Simulation summary

At the DFT (r2SCAN) level, α-Li2IrO3 (space group C2/m) shows a ΔEf of -1.54 eV/atom.

According to r2SCAN+rVV10, rhombohedral RbSbBr₆ (space group #148) has a ΔEf of -0.89 eV/atom.

At the DFT (r2SCAN) level, Li2YAlO4 (space group I-42m) shows a net magnetization of 0.00 μB per atom.

According to r2SCAN+D4, orthorhombic V₂Pt₃ (space group #65) has a density of 15.84 g/cm³, an energy relative to competing phases of 28 meV/atom and a total density of states (TDOS) at EF of 0.67 per eV per atom.

According to r2SCAN+U, triclinic Mg₂NiCo₂O₅ (space group #2) has a density of 5.37 g/cm³ and an energy relative to competing phases of 9 meV/atom.

According to r2SCAN+rVV10, tetragonal Mn₂Cu₅GeAs₂ (space group #139) has a density of 7.88 g/cm³, an E_coh of 3.91 eV/atom and a total density of states (TDOS) at EF of 0.213 per eV per atom.

At the r2SCAN+U level, rhombohedral ZnMnSn₂O₆ (space group #146) shows a net magnetization of 0.00 μB per atom.

At the DFT (PBE) level, monoclinic BaSeO₃ (space group #11) shows a volume of 18.2 Å³ per atom.